DFT results

At the r2SCAN ΔSCF on r2SCAN+rVV10 geometries level, an I atom (in HfI4; bonded to Hf, and to Si of the surface) of reacted HfI4 (inserted into a surface Si-O bond) on SiO2 (amorphous, dried, strained and exposed Si, free OH: 1.4/nm²) (coverage 0.69 per nm²) (remark: its lab check passed, but had no case like this; one small patch, and a learned potential made the glass; the surface is metastable, as it has a lower form; other products may be lower) shows an I 3d5/2 core-level binding energy (CLBE, from the surface's pre-adsorption vacuum level, aligned to one measured peak) of 626.23 eV.
According to PBEsol ΔSCF on r2SCAN+rVV10 geometries, an I atom (bonded to Si; one of 3 alike) of intact adsorbed SiI4 on Si(100)-p(2×2) (clean, buckled dimers) (coverage 0.85 per nm²) (remark: its lab check passed, but had no case like this; at best metastable, as a reacted form is lower; less sure, as electrons probably drifted into a level that the hole pulls down) has an I 3d5/2 core-level binding energy (CLBE, from the surface's pre-adsorption vacuum level, aligned to one measured peak) of 625.17 eV.